DFT results

Au1 Dy1 Pb1 (space group #216) was studied in hybrid DFT (HSE06), where its density of states within about 0.2 eV of the Fermi level equals 2.353 states/eV per atom, its spin polarisation near the Fermi level equals -96.80 % and its largest spin moment on one atom equals 4.926 μB.

Within optB88-vdW, Ag1 Au4 Ba2 Sb3 (space group #115) (+2.25% uniaxial deformation along [110]) is found to have a calculated band gap of 0.0 eV.

Within hybrid DFT (HSE06), Cd3 Se2 Sn2 Te3 (space group #12) (cell parameters taken from Pb3Sn2Se2Te3) (remark: doubtful) is found to have a calculated band gap of 0.4 eV.

Fe5Si7 (space group I4mm) was studied in DFT-PBEsol, where its net magnetic moment equals 0.2 μB per atom.

Within MACE-MPA-0 (machine-learned potential), Hf5 Sb4 (space group #87) is found to have a bulk modulus of 45 GPa.

Within mBJ, MnCd7SeTe7 (space group Pmm2) is found to have a largest spin moment on one atom of 4.285 μB.

Within DFT (LDA), Hf1 Se4 Te1 (space group #12) is found to have a formation energy of -0.7 eV per atom.

Cu1 Te2 V1 (space group #11) was studied in DFT (r2SCAN), where its formation energy equals -0.4 eV per atom.

Within mBJ, Ruddlesden-Popper Sr2TiO4 (space group I4/mmm) (+1.5% biaxial strain in the (001) plane) (remark: doubtful) is found to have a mean electron effective mass of 0.85 electron masses.

Within DFT-PBEsol, Mg2PdCu3 (space group R-3m) (on the lattice of Mg2NiCu3) is found to have a density of states within about 0.2 eV of the Fermi level of 0.312 states/eV per atom.

Within DFT-PBEsol, Ge1 Pt4 (space group #2) is found to have a formation energy of -0.2 eV per atom.

Ga2 Pd3 (space group #164) was studied in DFT (r2SCAN), where its density of states within about 0.2 eV of the Fermi level equals 0.483 states/eV per atom.